* In1 Pt1 Sr1 (P-62m), (10-10) facet, 13.1 Å thin film: SOGGA work function φ 2.55 eV
* Ge2 N1 Y4 (I4/mmm), (001) facet, 22.6 Å thin film: r2SCAN work function φ 2.67 eV
* B1 Pt2 (P6<sub>3</sub>/mmc), (10-11) facet, 4.9 Å thin film: HSE06 (remark: doubtful) work function φ 5.56 eV
* Ge1 Ir1 Zn2, (0001) slab, ~8 Å thick, indexed on the ordered crystal's axes: PBEsol work function φ 3.95 eV
* CaFe2Si2 (I4/mmm), (101) surface, 3.6 Å film: LDA work function φ 4.71 eV
* Ge7 Nb10 (P-31m), (11-20) facet, 7.8 Å thin film: HSE06 work function φ 4.04 eV
* Ni4 Si1 (I4/m), (110) facet, 7.7 Å thin film: HSE06 work function φ 4.28 eV
* TiBi2 (I4/mcm), (101) surface, 11.2 Å film: HSE06 work function φ 4.05 eV
* Ga1 In6 Sn2 (C2/m), (100) facet, 12.4 Å thin film: HSE06 work function φ 4.09 eV
* MgSc2Ni (P4/mmm), (110) surface, 4.5 Å film: PBEsol work function φ 3.37 eV
* Ca2CuFeO3S (P4/nmm), (100) surface, 7.5 Å film: PBEsol work function φ 3.86 eV
* Nb1 Pd2, (110) slab, roughly 9 Å in thickness, outermost Nb sites occupied by Ta: PBEsol work function φ 4.89 eV